{"compound": "the aqueous cleavage of the B-O bond of [B(OH)F2-OSiH3]⁻ (a cluster model of borosilicate glass) by HF", "system": "3 further explicit waters, etchant at 1 mol/L, dissociative path", "method": "DLPNO-CCSD(T)/CBS//B3LYP-D4 plus ωB97M-V/SMD solvation", "remark": "this method missed its lab check; no saddle was found, so a constrained structure stands in for it", "Gibbs energy of the second transition state relative to the separated reactants (B-F forms, 25 °C) [kJ/mol]": 75.2}
{"compound": "Si–Sn bond cleavage in SiH3-SnH3 (a cluster model of SiGeSn) by HF in aqueous solution", "system": "plus 3 explicit H2O, etchant conc. 1 M, proceeding associatively", "method": "DLPNO-CCSD(T)/CBS//B3LYP-D4 plus ωB97M-V/SMD solvation", "remark": "this method missed its lab check; no saddle was found, so a constrained structure stands in for it", "Gibbs energy of the second transition state relative to the separated reactants (Si-Sn breaks, 25 °C) [kJ/mol]": 84.2}
{"compound": "aqueous reaction Si(NH2)2NH(SiH2NH)2 (ring cluster model of silicon nitride) + HF2⁻ with Si–N cleavage at Si(NH2)2-NH", "system": "plus 3 explicit H2O, etchant conc. 1 M, proceeding associatively", "method": "PBE0-D3(BJ)/SMD//B3LYP-D4", "remark": "this method missed its lab check; in ωB97M-V/SMD it lies below a neighboring minimum, so is no barrier from that side", "Gibbs energy of the second transition state relative to the separated reactants (H transfer, 25 °C) [kJ/mol]": 35.5, "Gibbs energy of the third transition state relative to the separated reactants (H transfer, 25 °C) [kJ/mol]": 37.3}
{"compound": "Si–O bond cleavage in Si(OSiH3)3-OH (SiO2 cluster model) by HF with HCl in aqueous solution", "system": "3 more waters included explicitly, 1 mol dm⁻³ etchant with its components already associated, proceeds associatively", "method": "r²SCAN-D4/SMD//B3LYP-D4", "remark": "this method missed its lab check; in ωB97M-V/SMD it lies below a neighboring minimum, so is no barrier from that side", "Gibbs energy of the second transition state relative to the separated reactants (H transfer, 25 °C) [kJ/mol]": 40.1, "Gibbs energy of the third transition state relative to the separated reactants (H transfer, 25 °C) [kJ/mol]": 37.5, "Gibbs energy of the fourth transition state relative to the separated reactants (H transfer, 25 °C) [kJ/mol]": 36.8}
{"compound": "aqueous-phase acidic hydrolysis of the silicon–nitrogen bond by H3O⁺ in silicon nitride modeled as the Si(NHSiH3)F2-NHSiH3 cluster", "system": "plus 3 explicit H2O, etchant conc. 1 M, proceeding associatively", "method": "PBE0-D3(BJ)/SMD//B3LYP-D4", "remark": "this method missed its lab check; in ωB97M-V/SMD it lies below a neighboring minimum, so is no barrier from that side", "Gibbs energy of the second transition state relative to the separated reactants (H transfer, 25 °C) [kJ/mol]": 19.0}
{"compound": "aqueous cleavage of the B-O bond of B(OH)2-OSi(OH)3 (a cluster model of borosilicate glass) by HF with HCl", "system": "3 more waters included explicitly, 1 mol dm⁻³ etchant with its components already associated, proceeds associatively", "method": "LC-ωPBE-D3(BJ)/SMD//B3LYP-D4", "remark": "this method missed its lab check; in ωB97M-V/SMD it lies below a neighboring minimum, so is no barrier from that side", "Gibbs energy of the second transition state relative to the separated reactants (H transfer, 25 °C) [kJ/mol]": 19.2}
{"compound": "the aqueous cleavage of the Ge-O bond of GeCl2(OH)-OGeH3 (a cluster model of GeO2) by HCl", "system": "3 further explicit waters, etchant at 1 mol/L, its parts already together, associative path", "method": "LC-ωPBE-D3(BJ)/SMD//B3LYP-D4", "remark": "this method missed its lab check; in ωB97M-V/SMD it lies below a neighboring minimum, so is no barrier from that side", "Gibbs energy of the second transition state relative to the separated reactants (H transfer, 25 °C) [kJ/mol]": 28.5}
{"compound": "Ge(GeH3)2(OH)-SiH3 + HO2⁻ reaction in aqueous solution (Ge–Si bond oxidation, SiGe cluster model)", "system": "with 3 extra water molecules treated explicitly, 1 mol L⁻¹ etchant, oxidation via a multistep mechanism", "method": "LC-ωPBE-D3(BJ)/SMD//B3LYP-D4", "remark": "this method missed its lab check; no saddle was found, so a constrained structure stands in for it", "Gibbs energy of the second transition state relative to the separated reactants (Ge-Si breaks, 25 °C) [kJ/mol]": 43.7}
{"compound": "F⁻-mediated hydrolysis of the Ge–Si linkage in the SiGe model compound GeH2(SiH3)-SiH3 under aqueous conditions", "system": "microsolvated by 3 additional H2O, c(etchant) = 1 mol/L, direct path without an adduct", "method": "ωB97M-V/SMD//B3LYP-D4", "remark": "this method missed its lab check; in ωB97M-V/SMD it lies below a neighboring minimum, so is no barrier from that side", "Gibbs energy of the second transition state relative to the separated reactants (2 H transfers, 25 °C) [kJ/mol]": 165.8}
{"compound": "Si–C bond scission in Si(OH)3-CH3, a molecular model of low-k organosilicate glass, via acidic hydrolysis with H3O⁺ in water", "system": "3 extra explicit H2O, [etchant] = 1 M, dissociative mechanism", "method": "PBE0-D3(BJ)/SMD//B3LYP-D4", "remark": "this method missed its lab check; no saddle was found, so a constrained structure stands in for it; probably too high, as the hydronium must stay beside the bond", "Gibbs energy of the second transition state relative to the separated reactants (Si-O forms, 25 °C) [kJ/mol]": 144.4}
{"compound": "SiH2(OH)-Si(GeH3)3/H2O etch reaction (SiGe cluster model, Si-Si bond breaking, aqueous)", "system": "+3 explicit H2O, pure H2O, direct, no adduct", "method": "r²SCAN-D4/SMD//B3LYP-D4", "remark": "this method missed its lab check; in ωB97M-V/SMD it lies below a neighboring minimum, so is no barrier from that side", "Gibbs energy of the second transition state relative to the separated reactants (H transfer, 25 °C) [kJ/mol]": 45.3}
{"compound": "the aqueous cleavage of the Si-Ge bond of SiF3-GeH3 (a cluster model of SiGe) by OH⁻", "system": "3 further explicit waters, etchant at 1 mol/L, associative path", "method": "LC-ωPBE-D3(BJ)/SMD//B3LYP-D4", "remark": "this method missed its lab check; in ωB97M-V/SMD it lies below a neighboring minimum, so is no barrier from that side", "Gibbs energy of the second transition state relative to the separated reactants (2 H transfers, 25 °C) [kJ/mol]": 14.6, "Gibbs energy of the fifth transition state relative to the separated reactants (H transfer, 25 °C) [kJ/mol]": -28.2}
{"compound": "the aqueous cleavage of the Si-Si bond of SiH(OH)2-SiH3 (a cluster model of silicon) by water", "system": "3 further explicit waters, in pure water, direct path with no adduct", "method": "ωB97M-V/SMD//B3LYP-D4", "remark": "this method missed its lab check; in ωB97M-V/SMD it lies below a neighboring minimum, so is no barrier from that side", "Gibbs energy of the second transition state relative to the separated reactants (2 H transfers, 25 °C) [kJ/mol]": 64.5}
{"compound": "HF2⁻-mediated Si–Sn bond scission in the SiGeSn model cluster Si(OH)3-SnH3 in water", "system": "plus 3 explicit H2O, etchant conc. 1 M, proceeding associatively", "method": "ωB97M-V/SMD//B3LYP-D4", "remark": "this method missed its lab check; in ωB97M-V/SMD it lies below a neighboring minimum, so is no barrier from that side", "Gibbs energy of the second transition state relative to the separated reactants (Si-Sn breaks, 25 °C) [kJ/mol]": 21.1}
{"compound": "reaction of the F⁻ anion with the silicon nitride model compound Si(NHSiH3)2(OH)-NHSiH3 to break the Si–N bond under aqueous conditions", "system": "plus 3 explicit H2O, etchant conc. 1 M, proceeding associatively", "method": "PBE0-D3(BJ)/SMD//B3LYP-D4", "remark": "this method missed its lab check; in ωB97M-V/SMD it lies below a neighboring minimum, so is no barrier from that side", "Gibbs energy of the second transition state relative to the separated reactants (H transfer, 25 °C) [kJ/mol]": 61.5, "Gibbs energy of the third transition state relative to the separated reactants (Si-N breaks and H transfer, 25 °C) [kJ/mol]": 66.9}
{"compound": "H3PO4 pathway for Si–O cleavage of the SiO_xN_y model cluster Si(NH2)3-OSiH3 in water", "system": "plus 3 explicit H2O, etchant conc. 1 M, proceeding associatively", "method": "PBE0-D3(BJ)/SMD//B3LYP-D4", "remark": "this method missed its lab check; in ωB97M-V/SMD it lies below a neighboring minimum, so is no barrier from that side", "Gibbs energy of the second transition state relative to the separated reactants (2 H transfers, 25 °C) [kJ/mol]": 1.0}
{"compound": "aqueous cleavage of the Si-O bond of SiF2-O in the ring SiF2O(SiH2O)4 (a cluster model of SiO2) by water", "system": "+3 explicit H2O, pure H2O, associative", "method": "ωB97M-V/C-PCM//B3LYP-D4", "remark": "this method missed its lab check; in ωB97M-V/SMD it lies below a neighboring minimum, so is no barrier from that side", "Gibbs energy of the second transition state relative to the separated reactants (H transfer, 25 °C) [kJ/mol]": 31.1, "Gibbs energy of the third transition state relative to the separated reactants (H transfer, 25 °C) [kJ/mol]": 42.2, "Gibbs energy of the fourth transition state relative to the separated reactants (Si-O breaks, 25 °C) [kJ/mol]": 45.6}
{"compound": "Ge–O scission by HF(aq) + H3O⁺(aq) in the Ge(OH)3-OSiH3 cluster representing the oxide of SiGe", "system": "3 more waters included explicitly, 1 mol dm⁻³ etchant with its components already associated, proceeds associatively", "method": "ωB97M-V/C-PCM//B3LYP-D4", "remark": "this method missed its lab check; in ωB97M-V/SMD it lies below a neighboring minimum, so is no barrier from that side", "Gibbs energy of the second transition state relative to the separated reactants (H transfer, 25 °C) [kJ/mol]": 28.7}
{"compound": "HF2⁻-mediated Si–O bond scission in the SiO2 model cluster Si(OSiH3)(OH)2-OSiH3 in water", "system": "plus 3 explicit H2O, etchant conc. 1 M, proceeding associatively", "method": "DLPNO-CCSD(T)/CBS//B3LYP-D4 plus ωB97M-V/SMD solvation", "remark": "this method missed its lab check; in ωB97M-V/SMD it lies below a neighboring minimum, so is no barrier from that side; the vibrations don't confirm a saddle", "Gibbs energy of the second transition state relative to the separated reactants (H transfer, 25 °C) [kJ/mol]": 37.7}
{"compound": "the aqueous cleavage of the Si-O bond of Si(OH)2F-OSi(OH)3 (a cluster model of SiO2) by acid hydrolysis with H3O⁺", "system": "3 further explicit waters, etchant at 1 mol/L, associative path", "method": "DLPNO-CCSD(T)/CBS//B3LYP-D4 plus ωB97M-V/SMD solvation", "remark": "this method missed its lab check; in ωB97M-V/SMD it lies below a neighboring minimum, so is no barrier from that side; probably too high, as the hydronium must stay beside the bond", "Gibbs energy of the second transition state relative to the separated reactants (H transfer, 25 °C) [kJ/mol]": 81.2, "Gibbs energy of the third transition state relative to the separated reactants (H transfer, 25 °C) [kJ/mol]": 91.0, "Gibbs energy of the fourth transition state relative to the separated reactants (Si-O breaks, 25 °C) [kJ/mol]": 83.7}
{"compound": "aqueous cleavage of the B-N bond of B(OH)2-NHB(NH2)2 (a cluster model of boron nitride) by water (helped by H3PO4)", "system": "plus 3 explicit H2O, etchant conc. 1 M, proceeding associatively", "method": "r²SCAN-D4/SMD//B3LYP-D4", "remark": "this method missed its lab check; in ωB97M-V/SMD it lies below a neighboring minimum, so is no barrier from that side", "Gibbs energy of the second transition state relative to the separated reactants (H transfer, 25 °C) [kJ/mol]": 8.1}
{"compound": "Si–N bond-breaking reaction between HF and Si(NH2)(OH)2-NHSiH3 (silicon nitride in the cluster approximation) under aqueous conditions", "system": "plus 3 explicit H2O, etchant conc. 1 M, proceeding associatively", "method": "LC-ωPBE-D3(BJ)/SMD//B3LYP-D4", "remark": "this method missed its lab check; in ωB97M-V/SMD it lies below a neighboring minimum, so is no barrier from that side", "Gibbs energy of the second transition state relative to the separated reactants (H transfer, 25 °C) [kJ/mol]": 11.8, "Gibbs energy of the third transition state relative to the separated reactants (2 H transfers, 25 °C) [kJ/mol]": 11.1}
{"compound": "Si–N bond-breaking reaction of Si(NH2)3-NHSiH3 (a cluster representing silicon nitride) with HF and H3PO4 in water", "system": "3 more waters included explicitly, 1 mol dm⁻³ etchant with its components already associated, proceeds associatively", "method": "r²SCAN-D4/SMD//B3LYP-D4", "remark": "this method missed its lab check; in ωB97M-V/SMD it lies below a neighboring minimum, so is no barrier from that side", "Gibbs energy of the second transition state relative to the separated reactants (H transfer, 25 °C) [kJ/mol]": -92.0, "Gibbs energy of the fourth transition state relative to the separated reactants (H transfer, 25 °C) [kJ/mol]": -112.1}
{"compound": "HF2⁻-mediated Si–Ge bond scission in the SiGe model cluster SiH2(OH)-Ge(SiH3)3 in water", "system": "plus 3 explicit H2O, etchant conc. 1 M, proceeding associatively", "method": "LC-ωPBE-D3(BJ)/SMD//B3LYP-D4", "remark": "this method missed its lab check; in ωB97M-V/SMD it lies below a neighboring minimum, so is no barrier from that side; the vibrations don't confirm a saddle", "Gibbs energy of the second transition state relative to the separated reactants (Si-Ge breaks, 25 °C) [kJ/mol]": 52.9}
{"compound": "the aqueous cleavage of the Si-O bond of Si(OSi(OH)3)(OH)2-OSi(OH)3 (a cluster model of SiO2) by HF with H3O⁺", "system": "3 further explicit waters, etchant at 1 mol/L, its parts already together, associative path", "method": "ωB97M-V/SMD//B3LYP-D4", "remark": "this method missed its lab check; in ωB97M-V/SMD it lies below a neighboring minimum, so is no barrier from that side", "Gibbs energy of the second transition state relative to the separated reactants (H transfer, 25 °C) [kJ/mol]": 40.0, "Gibbs energy of the third transition state relative to the separated reactants (H transfer, 25 °C) [kJ/mol]": 36.5}
{"compound": "attack of the F⁻ ion on Si(SiH3)3–Cl (a cluster mimicking halogen-etched silicon) with Si–Cl bond cleavage under aqueous conditions", "system": "plus 3 explicit H2O, etchant conc. 1 M, proceeding associatively", "method": "DLPNO-CCSD(T)/CBS//B3LYP-D4 plus ωB97M-V/SMD solvation", "remark": "this method missed its lab check; no saddle was found, so a constrained structure stands in for it", "Gibbs energy of the second transition state relative to the separated reactants (Si-Cl breaks, 25 °C) [kJ/mol]": 27.5}
{"compound": "Si etch reaction in which OH⁻(aq) accompanied by N(CH3)4⁺(aq) cleaves the Si-Si bond of the model cluster SiH2(SiH3)-SiH3", "system": "3 more waters included explicitly, 1 mol dm⁻³ etchant with its components already associated, proceeds associatively", "method": "ωB97M-V/C-PCM//B3LYP-D4", "remark": "this method missed its lab check; no saddle was found, so a constrained structure stands in for it", "Gibbs energy of the second transition state relative to the separated reactants (Si-Si breaks, 25 °C) [kJ/mol]": 38.1}
{"compound": "Sn–O bond cleavage in Sn(OH)2F-OSn(OH)3 (a cluster model of SnO2) by HF in aqueous solution", "system": "1 M etchant, 3 more waters treated explicitly, bond from the metal to the incoming group forms first", "method": "ωB97M-V/C-PCM//B3LYP-D4", "remark": "this method missed its lab check; no saddle was found, so a constrained structure stands in for it; includes the metal's uptake of water; the metal may hold too few waters; forms with a further bridge, which can be much lower, were left out", "Gibbs energy of the second transition state relative to the separated reactants (Sn-O breaks, 25 °C) [kJ/mol]": -58.9}
{"compound": "aqueous cleavage of the Si-N bond of SiF3-N(SiH3)2 (a cluster model of silicon nitride) by water (helped by NH4⁺)", "system": "plus 3 explicit H2O, etchant conc. 1 M, proceeding associatively", "method": "ωB97M-V/SMD//B3LYP-D4", "remark": "this method missed its lab check; in ωB97M-V/SMD it lies below a neighboring minimum, so is no barrier from that side", "Gibbs energy of the second transition state relative to the separated reactants (H transfer, 25 °C) [kJ/mol]": 14.4}
{"compound": "the aqueous cleavage of the Si-Si bond of Si(OH)3-SiH3 (a cluster model of silicon) by OH⁻", "system": "no further explicit waters, etchant at 1 mol/L, associative path", "method": "r²SCAN-D4/SMD//B3LYP-D4", "remark": "this method missed its lab check; in ωB97M-V/SMD it lies below a neighboring minimum, so is no barrier from that side; with so few waters the separated reactants lie too high, so the etchant seems too reactive", "Gibbs energy of the second transition state relative to the separated reactants (Si-Si breaks, 25 °C) [kJ/mol]": -43.9}
{"compound": "Si–N bond cleavage by aqueous NH2O⁻ in the silicon nitride cluster model Si(NHSiH3)2F-NHSiH3", "system": "plus 3 explicit H2O, etchant conc. 1 M, proceeding associatively", "method": "r²SCAN-D4/SMD//B3LYP-D4", "remark": "this method missed its lab check; in ωB97M-V/SMD it lies below a neighboring minimum, so is no barrier from that side", "Gibbs energy of the second transition state relative to the separated reactants (H transfer, 25 °C) [kJ/mol]": 12.8}
{"compound": "water attack facilitated by HF(aq) on the SiN_x model cluster Si(NHSiH3)2(OH)-NHSiH3 with rupture of the Si–N bond", "system": "plus 3 explicit H2O, etchant conc. 1 M, proceeding associatively", "method": "r²SCAN-D4/SMD//B3LYP-D4", "remark": "this method missed its lab check; in ωB97M-V/SMD it lies below a neighboring minimum, so is no barrier from that side", "Gibbs energy of the second transition state relative to the separated reactants (Si-N breaks and H transfer, 25 °C) [kJ/mol]": 37.9}